Simulation summary

compound & symmetry & functional & remark & highest zone-center phonon [cm⁻¹] \\
\hline
CSi3 & P3m1 & PBEsol & without LO-TO splitting & 706 \\